compound	symmetry	system	theory	work function φ [eV]
hexagonal Mg1 Pb2	P$\bar{6}$m2, no. 187	(11$\bar{2}$0) face, 5.2 Å slab	DFT (PBEsol)	3.78